* PtK₂F₆ (space group P3̄m1, no. 164): HSE06 hybrid DFT calculated minimum direct energy gap 4.87 eV, calculated energy gap including spin-orbit interaction 4.67 eV, calculated smallest direct gap including spin–orbit coupling (SOC) 4.67 eV